Calculated properties

According to r2SCAN meta-GGA, a Zn atom (bonded to 5 O; 3.77 Å from the defect) at an O vacancy (charge +2; the missing O was bonded to 2 In, 1 Ga and 1 Zn; nearest metals Zn at 2.2 Å, In at 2.3 Å, In at 2.3 Å, Ga at 2.9 Å and Ga at 3.2 Å) in amorphous In-Ga-Zn-O (In:Ga:Zn = 1:3:2) (remark: not checked against measurements; a learned potential made the glass; without the cell's charged background, about 0.2 eV higher per unit of positive charge; with the core hole its sign may differ) has a Zn 1s BE shift (initial state only) vs. mean Zn BE of the defect-free film of 0.28 eV and a ΔEB(Zn 1s, initial state) with respect to the same site in the defect-free cell of 0.14 eV.
At the r²SCAN with HSE06 band edges level, a Bi dopant on a Mg site (Bi(Mg)) in rutile MgF2 (P4_2/mnm, #136) shows a zero-phonon transition energy for hole capture by the q = 0 defect of 6.83 eV, a structural relaxation energy after a defect of charge 0 captures a hole of 1.88 eV, a mean phonon energy of the q → q + 1 hole-capture transition with q = 0 of 51 meV, a Huang–Rhys factor (lower bound) for hole capture in the 0 charge state of 36.8, a classical barrier for nonradiative hole capture in charge state 0 of 3.27 eV and a 300 K emission peak width (FWHM) for capture of a VBM hole by the 0 charge state of 0.84 eV.
At the harmonic transition-state theory on r²SCAN+rVV10//rev-vdW-DF2 level, the dissociation of adsorbed CH3OH to adsorbed CH2OH and H on Ir(111) with 1.9 preadsorbed acetylacetonate ligands per nm² (1.61 nm² cell, acac: acetylacetonate) (remark: the same calculation in rev-vdW-DF2 missed its lab check on clean surfaces' barriers) shows a log10(kf/s⁻¹) at 200 °C of 7.0, a log10(kf/s⁻¹) at 300 °C of 8.1, a log10(kf/s⁻¹) at 400 °C of 8.9 and a log10 of the site-normalized backward rate constant in s⁻¹ at unit coverages, 300 °C of 6.2.
At the LC-ωPBE-D3(BJ)/SMD//B3LYP-D4 level, the aqueous oxidation of the SiH2-Si back bond at an edge site of an H-capped Si10 cluster modelling silicon (100), by H2O2 with HCl (3 additional explicit water molecules, 1 M preassociated etchant, single-step oxidation) (remark: this method missed its lab check) shows a Gibbs free energy barrier at 25 °C (largest rise from the reactants or any preceding minimum) of 148.9 kJ mol⁻¹ and a log10 of the reaction rate per bond in 1/s from the Eyring equation at 25 °C with the preassociated etchant complex at 1 M of -13.3.
According to r²SCAN+rVV10, the reaction CuCl(NH3)2* + H* (on O) → Cu vacancy holding 1 H + CuCl(NH3)2(g) at a top Cu atom (originally bonded to 1 O) on pristine Cu2O(111) surface (in-plane supercell area: 1.24 nm2) (remark: not checked against measurements; a state may be metastable; another spin state is close in energy; its electronic state is in doubt) has a desorption energy (E_des) of the etch product of 3.01 eV.
At the PBEsol on r²SCAN geometries level, interstitially incorporated Mo in amorphous SrTiO3 (charge +3, Fermi level at the gap centre, ⟨lowest-energy site⟩ averaged over the simulation cells) (remark: not checked against measurements; a learned potential made the glass; this method may prefer other sites) shows a solution energy referenced to bulk Mo of 0.14 eV and an E_sol vs. isolated Mo atom of -6.98 eV.
According to HSE06 hybrid DFT, a Pt dopant on a Zr site (Pt(Zr)) in monoclinic ZrO2 (P2_1/c, #14) (charge +1, spin 1/2, about C1 symmetry, nucleus: Zr with 7 O at 2.03 to 2.38 Å, 2.38 Å from the atom with the most spin) (remark: hardly checked against measurements for such a metal; the isotropic part is numerically unsure by about 3 MHz; the isotropic part lacks core polarization) has an a_iso(⁹¹Zr) of 5.71 MHz.
At the r2SCAN meta-GGA level, the Sc–vacancy complex (Sc(Hf)–Va(O)) in HfZrO4 (Pc, #7) (on the O sublattice with 2 Hf and 2 Zr neighbours, average bond length 2.19 Å, total magnetization 1 μB for q = 0 and 0 μB for q = -1, in a metastable structure at q = 0) (remark: such barriers missed their lab check, and real ones can be far lower) shows a classical electron-capture energy barrier from the crossing of the configuration-coordinate curves, initial charge 0 of 0.04 eV and a Marcus electron-capture barrier, q = 0 of 0.03 eV.
According to PBE0-D3(BJ) on r²SCAN+rVV10 geometries, the reaction In-O + H2 → In-H + H-O of one molecule with one In-O bond in amorphous In2O3 (at one 2.23 Å bond picked as typical, with the attacked In bonded to 6 O, and the leaving O to 4 In at angles of 101°, 103° and 114° to the bond) (remark: a learned potential made the glass) has a calculated band gap at Γ of the host cell before the molecule is added of 2.91 eV and a calculated Γ-point band gap of the supercell in the pre-reaction complex of 2.97 eV.
According to harmonic transition-state theory on RPBE//rev-vdW-DF2, the surface reaction MoO2(CH3)I* + H* ⟶ MoO2I* + CH4* on the Mo(111) slab (remark: a pose with a barely broken bond is lower) has a log10 of the site-normalized backward rate constant in s⁻¹ at unit coverages, 300 °C of 2.9.
At the HSE06 hybrid DFT level, Br on N's site in wurtzite InN (P63mc) shows a closest bromine–indium distance, charge state +2 of 2.63 angstrom and an off-centre displacement of the Br atom at charge +2 of 0.13 angstrom.
According to HSE06 on r²SCAN geometries, an O atom (bonded to 2 In, 1 Ga and 1 Zn; 2.73 Å from the defect) at interstitial H (charge +1; as a hydroxyl; nearest metals Ga at 2.4 Å, Zn at 2.5 Å, In at 2.6 Å, In at 2.8 Å and Zn at 3.4 Å) in amorphous In-Ga-Zn-O (In:Ga:Zn = 1:4:1) (remark: such values missed their lab check; a learned potential made the glass) has a ¹⁷O NMR quadrupolar coupling parameter C_Q of 1.43 MHz.
At the r²SCAN+rVV10 level, a bilayer of PtSSe (Se-Pt-S from the bottom) on PtSSe (S-Pt-Se from the bottom) with its upper layer shifted 5/12 of the cell's long diagonal from AbC CaB stacking (sites lettered from the bottom, anions in capitals, AbC AbC is at 1/3) (remark: not checked against measurements) shows a relative energy with respect to AbC AbC stacking of 10.50 meV per unit cell and a vertical separation between the closest atomic planes of neighboring layers of 3.190 angstrom.
At the r2SCAN meta-GGA level, a vacant O site with SH introduced, near the interface of amorphous SiO2 on amorphous InGaZnO4 (depth in a-InGaZnO4 = 1.3 Å, relative to interface 1) (remark: one site in one model; the glass itself may hold the carrier; the passivant doesn't stay bonded at the defect; includes a wider rearrangement of the stack; an unsure charge correction; the same calculation in HSE06 missed its lab check) shows a Fermi level above the amorphous InGaZnO4 VBM at which charge states +5 and +1 have equal formation energy of 0.92 eV.
At the TASK on r²SCAN geometries level, heavily Zn-doped GaAlAs2 (P-4m2) with 3.12% substitution on the Ga sublattice (3.4×10²⁰ cm⁻³) (neutral dopants arranged periodically in an ordered alloy, fixed undoped r2SCAN cell, without spin-orbit interaction) (remark: not checked against measurements) shows a conduction valley offset ΔEΓ from the band edge (undoped host) of 0.161 eV, a doping-induced change in the conduction valley offset EΓ − Ec of -0.003 eV, an energy of the electron valley a fraction 0.94 from Γ toward M, referenced to the CBM, undoped host of 0.354 eV and a change upon doping in the energy offset from the CBM of the conduction valley at fractional position 0.94 on the path from Γ to M of -0.009 eV.
At the HISS level, N_O defect near the interface between amorphous HfO2 and the amorphous InGaZn4O7 beneath it (0.7 Å into the amorphous HfO2 from interface 2, at a site bonded to 3 Hf, Fermi level at the VBM of amorphous InGaZn4O7, against N2 molecules and O2 molecules) (remark: one site in one model; not checked against measurements) shows an E_f (q = 0) of 5.45 eV and an E_f (q = -1) of 8.23 eV.